Simulation summary

r²SCAN+rVV10 gives one Ne atom in AlN with an amorphous structure (remark: not checked against measurements; a learned potential made the glass) a permeation energy barrier ΔE_perm (top of the easiest pathway through the glass, with the free gas as zero), median value for 5 cells of 4.02 eV and a ZPE-corrected permeation barrier (highest point on the lowest-barrier path through the glass, relative to the free gas, median of 5 cells) of 4.08 eV.
rev-vdW-DF2 on r²SCAN+rVV10 geometries predicts that one H2O molecule in Al2SiO5 with an amorphous structure (remark: not checked against measurements; a learned potential made the glass; for the intact gas, which may also react with the glass; in some cells a lower path may be missing, or one of the path's saddles is unconfirmed, so the barrier may be too low) has a permeation energy barrier ΔE_perm (top of the easiest pathway through the glass, with the free gas as zero), median value for 5 cells of 0.97 eV and a median diffusion barrier over 5 cells (highest point on the lowest-barrier path through the glass, relative to the lowest-energy site) of 2.07 eV.
r²SCAN on r²SCAN+rVV10 geometries predicts that one HF molecule in densified amorphous SiO2 (at one cell's bottleneck, in a ring of 10 Si and 10 O atoms, centred 1.87 Å from the nearest atom of the undisturbed glass, closest contact H to O 1.58 Å) (remark: not checked against measurements; the glass is a bond-switching model) has an overall permeation barrier along the optimal minimum-energy path (MEP) through the glass, referenced to the isolated gas species of 0.87 eV and an E_TS − E_min for diffusion (TS: highest point of the easiest path through the glass, min: lowest-energy site) of 1.23 eV.
rev-vdW-DF2 on r²SCAN+rVV10 geometries gives one Cl2 molecule in H-free a-SiO_xC_y with 9 at.% C (cell composition Si42C10O64) (at the migration bottleneck of one glass model, inside a ring with 12 Si, 2 C and 10 O members, centred 2.88 Å from the nearest atom before gas insertion, tightest contact 2.93 Å from guest Cl to host O) (remark: not checked against measurements; the glass is a bond-switching model; for the intact gas, which may also react with the glass; the top is approximate, as no saddle converged) an overall permeation barrier along the optimal minimum-energy path (MEP) through the glass, referenced to the isolated gas species of -0.09 eV and an E_TS − E_min for diffusion (TS: highest point of the easiest path through the glass, min: lowest-energy site) of 0.47 eV.
r²SCAN on r²SCAN+rVV10 geometries predicts that one CH4 molecule in hydrogenated amorphous silicon carbonitride (SiCN:H) with 21% H (modelled as Si46N32C26H28) (at one cell's bottleneck, in a ring of 8 Si, 4 C and 4 N atoms, centred 1.51 Å from the nearest atom of the undisturbed glass, closest contact H to H 1.81 Å) (remark: not checked against measurements; the glass is a bond-switching model; for the intact gas, which may also react with the glass) has an overall permeation barrier along the optimal minimum-energy path (MEP) through the glass, referenced to the isolated gas species of 2.74 eV and an E_TS − E_min for diffusion (TS: highest point of the easiest path through the glass, min: lowest-energy site) of 2.85 eV.
r²SCAN on r²SCAN+rVV10 geometries predicts that one H2O molecule in amorphous HfSiO4 (at one cell's bottleneck, in a ring of 2 Hf, 5 Si and 7 O atoms, centred 1.82 Å from the nearest atom of the undisturbed glass, closest contact H to O 1.77 Å) (remark: not checked against measurements; a learned potential made the glass; for the intact gas, which may also react with the glass) has an overall permeation barrier along the optimal minimum-energy path (MEP) through the glass, referenced to the isolated gas species of 0.38 eV and an E_TS − E_min for diffusion (TS: highest point of the easiest path through the glass, min: lowest-energy site) of 1.58 eV.
PBE0-D3(BJ) on r²SCAN+rVV10 geometries predicts that one He atom in FSG dielectric (SiOF) with [F] = 7 at.% (Si36F8O68) (one cell's bottleneck, 9 Si/9 O ring, center 1.73 Å from nearest undisplaced glass atom, min. contact He–F 2.23 Å) (remark: not checked against measurements; the glass is a bond-switching model) has an overall permeation barrier along the optimal minimum-energy path (MEP) through the glass, referenced to the isolated gas species of 0.28 eV and an E_TS − E_min for diffusion (TS: highest point of the easiest path through the glass, min: lowest-energy site) of 0.33 eV.
PBE0-D3(BJ) on r²SCAN+rVV10 geometries predicts that one He atom in amorphous InGaZnO4 (at one cell's bottleneck, in a ring of 1 Ga, 1 In, 2 Zn and 4 O atoms, centred 1.58 Å from the nearest atom of the undisturbed glass, closest contact He to Zn 1.85 Å) (remark: not checked against measurements; a learned potential made the glass) has an overall permeation barrier along the optimal minimum-energy path (MEP) through the glass, referenced to the isolated gas species of 1.49 eV and an E_TS − E_min for diffusion (TS: highest point of the easiest path through the glass, min: lowest-energy site) of 1.18 eV.
r²SCAN on r²SCAN+rVV10 geometries predicts that one H2O molecule in hydrogenated amorphous silicon carbonitride (a-SiCN:H, 39 at.% H, Si36N22C28H54 cell) (diffusion bottleneck in a single cell, its center 1.94 Å from the closest atom of the guest-free glass, closest contact d(H···H) = 1.90 Å) (remark: not checked against measurements; the glass is a bond-switching model; for the intact gas, which may also react with the glass) has an overall permeation barrier along the optimal minimum-energy path (MEP) through the glass, referenced to the isolated gas species of 0.17 eV and an E_TS − E_min for diffusion (TS: highest point of the easiest path through the glass, min: lowest-energy site) of 0.65 eV.
PBE0-D3(BJ) on r²SCAN+rVV10 geometries predicts that one triplet O2 molecule in amorphous Si4O5N2 (at one cell's bottleneck, in a ring of 8 Si, 3 N and 5 O atoms, centred 1.96 Å from the nearest atom of the undisturbed glass, closest contact O to O 2.42 Å) (remark: not checked against measurements; a learned potential made the glass; the search can miss sites where the gas takes an electron or reacts) has an overall permeation barrier along the optimal minimum-energy path (MEP) through the glass, referenced to the isolated gas species of 0.92 eV and an E_TS − E_min for diffusion (TS: highest point of the easiest path through the glass, min: lowest-energy site) of 1.00 eV.
rev-vdW-DF2 on r²SCAN+rVV10 geometries predicts that one H2 molecule in non-crystalline SiO2 with 1 mol of OH per 6 mol of Si (simulation cell Si36O75H6) (one amorphous cell, at its Si12O12 ring bottleneck, nearest atom 2.43 Å from the center in the gas-free matrix, minimum penetrant–matrix distance H–O 2.40 Å) (remark: not checked against measurements; the glass is a bond-switching model) has an overall permeation barrier along the optimal minimum-energy path (MEP) through the glass, referenced to the isolated gas species of 0.11 eV and an E_TS − E_min for diffusion (TS: highest point of the easiest path through the glass, min: lowest-energy site) of 0.25 eV.
PBE0-D3(BJ) on r²SCAN+rVV10 geometries gives one Kr atom in ZrO2 with an amorphous structure (remark: not checked against measurements; a learned potential made the glass; may be too low, as a cell with no path isn't counted; in some cells a lower path may be missing, or one of the path's saddles is unconfirmed, so the barrier may be too low) a permeation energy barrier ΔE_perm (top of the easiest pathway through the glass, with the free gas as zero), median value for 4 cells of 5.94 eV and a median diffusion barrier over 4 cells (highest point on the lowest-barrier path through the glass, relative to the lowest-energy site) of 3.93 eV.
PBE0-D3(BJ) on r²SCAN+rVV10 geometries predicts that one Ar atom in a-SiN:H with 20 at.% H (Si44N62H26 model) (one cell's bottleneck, 9 Si/9 N ring, center 1.69 Å from nearest undisplaced glass atom, min. contact Ar–H 2.23 Å) (remark: not checked against measurements; the glass is a bond-switching model) has an overall permeation barrier along the optimal minimum-energy path (MEP) through the glass, referenced to the isolated gas species of 1.45 eV and an E_TS − E_min for diffusion (TS: highest point of the easiest path through the glass, min: lowest-energy site) of 1.75 eV.
r²SCAN on r²SCAN+rVV10 geometries gives one H2 molecule in amorphous Al3O3N (at one cell's bottleneck, in a ring of 4 Al and 4 O atoms, centred 1.89 Å from the nearest atom of the undisturbed glass, closest contact H to O 1.96 Å) (remark: not checked against measurements; a learned potential made the glass; bonds of the glass change; for the intact gas, which may also react with the glass) an overall permeation barrier along the optimal minimum-energy path (MEP) through the glass, referenced to the isolated gas species of 2.52 eV and an E_TS − E_min for diffusion (TS: highest point of the easiest path through the glass, min: lowest-energy site) of 2.07 eV.
r²SCAN on r²SCAN+rVV10 geometries predicts that one N2 molecule in PSG with a 1:8 P:Si atomic ratio (modeled as Si32P4O74) (at the migration bottleneck of one glass model, inside a ring with 8 Si, 2 P and 10 O members, centred 2.22 Å from the nearest atom before gas insertion, tightest contact 2.73 Å from guest N to host O) (remark: not checked against measurements; the glass is a bond-switching model) has an overall permeation barrier along the optimal minimum-energy path (MEP) through the glass, referenced to the isolated gas species of 1.05 eV and an E_TS − E_min for diffusion (TS: highest point of the easiest path through the glass, min: lowest-energy site) of 1.03 eV.
PBE0-D3(BJ) on r²SCAN+rVV10 geometries gives one H2 molecule in Ga2O3 with an amorphous structure (one amorphous cell, at its Ga5O5 ring bottleneck, nearest atom 1.83 Å from the center in the gas-free matrix, minimum penetrant–matrix distance H–O 1.72 Å) (remark: not checked against measurements; a learned potential made the glass; bonds of the glass change; for the intact gas, which may also react with the glass) an overall permeation barrier along the optimal minimum-energy path (MEP) through the glass, referenced to the isolated gas species of 1.60 eV and an E_TS − E_min for diffusion (TS: highest point of the easiest path through the glass, min: lowest-energy site) of 1.33 eV.